DFT results

With GGA-PBEsol, we obtain for Th2CH2 [P-3m1] a volume of 15.4 Å^3/atom. With the study of doping limits (r²SCAN, against HSE06's band edges), we obtain for Zn8P2SeS3Br2 [P1, triclinic] an n-type doping limit below the conduction band minimum of 1.14 eV, a p-type doping limit above the VBM of 1.00 eV and a lower of the two doping limits, each measured into the gap from its band edge of 1.00 eV. Calculations on type-I clathrate Ge [Pm-3n, cubic] with r²SCAN yield a density of 4.68 g/cm^3, an E_compound − E_competing phases of 54 meV atom⁻¹ and a crystal binding energy relative to isolated atoms of 3.83 eV atom⁻¹. When Ge (diamond cubic, Fd-3m) is measured, the density is 5.323 g/cm³ (293 K). When Ge (phase not stated) is measured, the cohesive energy is 375 kJ/mol (standard atomisation enthalpy at 298 K). Calculations on Al35VN36 [P3m1] with r²SCAN yield a formation enthalpy of -1.60 eV atom⁻¹. Calculations on CrSi63 (1 0 0) [P-43m, cubic] with r²SCAN yield a surface energy σ of 1.57 J/m2. With r²SCAN, we obtain for Ag2Ga3As4 [P-4m2] a volume of 22.0 Å^3/atom. With r²SCAN, we obtain for Cu7HgTeI7 [R3m, rhombohedral] a density of 6.04 g/cm^3, an E_compound − E_competing phases of 50 meV atom⁻¹ and a crystal binding energy relative to isolated atoms of 2.60 eV atom⁻¹. Calculations on NaSc12Zr9S24 [P-62m] with r²SCAN+rVV10 yield a shear modulus of 40 GPa and an elastic modulus (E) of 102 GPa. Calculations on Dy8Si8O27 (1 0 -3) [P2/m, monoclinic] with r²SCAN yield a surface energy σ of 1.26 J/m2. With r²SCAN, we obtain for a neutral Zr vacancy defect in Zr13Pd11Cu2Pb13 [R3, rhombohedral] a change in net magnetic moment per vacancy of 0.00 Bohr magnetons. Calculations on FeCoSi (0 0 1) [Pnma, orthorhombic] with r²SCAN yield a surface energy σ of 1.89 J/m2. With HSE, we obtain for Zn4GaAl5S12 [P1, triclinic] a volume of 21.9 Å^3/atom. Calculations on Mg2CdZn2S5 [C2] with HSE06 with spin-orbit coupling where it matters, averaged at 300 K, over all directions yield an average hole effective mass (HSE06) of 1.23 mₑ. With GGA-PBEsol, we obtain for KLa4In2N3 [R-3m, rhombohedral] an incompressibility of 52 GPa. With r²SCAN, we obtain for YPdSb (10-12) [P63mc, hexagonal] (remark: on the Sb side of (10−12), next to Pd and Y) an E_ads(dissociated H2, adjacent fragments, r2SCAN) of -0.47 eV. With r²SCAN, we obtain for K3Gd3O5NH (0 1 0) [Cm, monoclinic] a surface energy σ of 1.09 J/m2.